Calculated properties

Task: estimate the LAK on r2SCAN geometries result for an In atom (bonded to 5 O; to 4 O without the defect; 3.40 Å from the defect) at an O vacancy (charge +2; the missing O was bonded to 1 In, 1 Ga and 1 Zn; nearest metals Zn at 2.2 Å, Ga at 3.0 Å, Zn at 3.4 Å, In at 3.4 Å and Zn at 3.4 Å) in InGaZnO₄ (amorphous, low density, 5.24 g/cm³) (remark: such values missed their lab check, which had only other elements; a learned potential made the glass; the structure isn't a minimum in HSE06; includes a lasting rearrangement of the glass).
Answer: QCC C_Q for In-115 239 MHz